At the r2SCAN+rVV10 level, a self-trapped electron in Cu2HgSiTe3Se [Cm] (remark: no self-trapped carrier was found) shows a trapping energy of 0.00 eV.
According to r2SCAN, an excess electron self-trapped as a small polaron in scheelite scandium orthovanadate has a trapping energy of 0.53 eV, a depth of the level below the bottom of the conduction band of 1.22 eV, a distortion energy E_dist of 0.69 eV and a hopping activation energy Ea of 0.21 eV.